At the r2SCAN+rVV10 level, C13H12N2O (P-1) shows an average partial charge on carbon by Bader partitioning of 0.21 e, an average partial charge on hydrogen by Bader partitioning of 0.10 e, an average partial charge on oxygen by Bader partitioning of -1.22 e and an average partial charge on nitrogen by Bader partitioning of -1.32 e.

According to DFT-r2SCAN, Ag12Au6Al (R-3) has an average partial charge on silver by Bader partitioning of 0.10 e, an average partial charge on gold by Bader partitioning of -0.49 e and an average partial charge on aluminum by Bader partitioning of 1.70 e.

At the r2SCAN+U level, Li6Mn2O5F2 (P1) shows an average partial charge on lithium by Bader partitioning of 0.89 e, an average partial charge on manganese by Bader partitioning of 1.80 e, an average partial charge on oxygen by Bader partitioning of -1.43 e and an average partial charge on fluorine by Bader partitioning of -0.91 e.

According to r2SCAN+rVV10, KTl2BiBr6 (R3) has an average partial charge on potassium by Bader partitioning of 0.84 e, an average partial charge on thallium by Bader partitioning of 0.71 e, an average partial charge on bismuth by Bader partitioning of 1.55 e and an average partial charge on bromine by Bader partitioning of -0.64 e.

At the DFT-r2SCAN level, Ta2NiPd6 (P42/mnm) shows an average partial charge on tantalum by Bader partitioning of 1.57 e, an average partial charge on nickel by Bader partitioning of -0.13 e and an average partial charge on palladium by Bader partitioning of -0.50 e.

According to r2SCAN+rVV10, Ca3Au2Bi2 (Cmmm) has an average partial charge on calcium by Bader partitioning of 1.40 e, an average partial charge on gold by Bader partitioning of -0.98 e and an average partial charge on bismuth by Bader partitioning of -1.12 e.

At the DFT-r2SCAN level, FeAl6Ge2 (P-62m) shows an average partial charge on iron by Bader partitioning of -4.23 e, an average partial charge on aluminum by Bader partitioning of 1.45 e and an average partial charge on germanium by Bader partitioning of -2.24 e.

At the DFT-r2SCAN level, Sr2Pd4Zn3In (P-4m2) shows an average partial charge on strontium by Bader partitioning of 1.41 e, an average partial charge on palladium by Bader partitioning of -0.86 e, an average partial charge on zinc by Bader partitioning of 0.11 e and an average partial charge on indium by Bader partitioning of 0.29 e.

According to r2SCAN+rVV10, cubic CsHgCl3 (Pm-3m) has an average partial charge on cesium by Bader partitioning of 0.89 e, an average partial charge on mercury by Bader partitioning of 0.96 e and an average partial charge on chlorine by Bader partitioning of -0.62 e.

At the DFT-r2SCAN level, Mg14HfCu (Amm2) shows an average partial charge on magnesium by Bader partitioning of 0.65 e, an average partial charge on hafnium by Bader partitioning of -4.80 e and an average partial charge on copper by Bader partitioning of -2.97 e.

According to DFT-r2SCAN, Sr2PdAgP2 (P-6m2) has an average partial charge on strontium by Bader partitioning of 1.45 e, an average partial charge on palladium by Bader partitioning of -0.54 e, an average partial charge on silver by Bader partitioning of -0.22 e and an average partial charge on phosphorus by Bader partitioning of -1.07 e.

According to DFT-r2SCAN, strontium pyroniobate (Sr2Nb2O7) (C2/m) has an average partial charge on strontium by Bader partitioning of 1.66 e, an average partial charge on niobium by Bader partitioning of 2.75 e and an average partial charge on oxygen by Bader partitioning of -1.26 e.

At the DFT-r2SCAN level, LaY2Rh9 (R-3m) shows an average partial charge on lanthanum by Bader partitioning of 1.56 e, an average partial charge on yttrium by Bader partitioning of 1.71 e and an average partial charge on rhodium by Bader partitioning of -0.55 e.

According to DFT-r2SCAN, potassium neodymium tungstate (KNdW2O8) (C2/m) has an average partial charge on potassium by Bader partitioning of 0.88 e, an average partial charge on neodymium by Bader partitioning of 2.35 e, an average partial charge on tungsten by Bader partitioning of 3.07 e and an average partial charge on oxygen by Bader partitioning of -1.17 e.

At the DFT-r2SCAN level, CsZrF5 (P4/mmm) shows an average partial charge on cesium by Bader partitioning of 0.95 e, an average partial charge on zirconium by Bader partitioning of 2.88 e and an average partial charge on fluorine by Bader partitioning of -0.77 e.

According to DFT-r2SCAN, Ca3Ga2As4 (C2/c) has an average partial charge on calcium by Bader partitioning of 1.45 e, an average partial charge on gallium by Bader partitioning of 0.68 e and an average partial charge on arsenic by Bader partitioning of -1.43 e.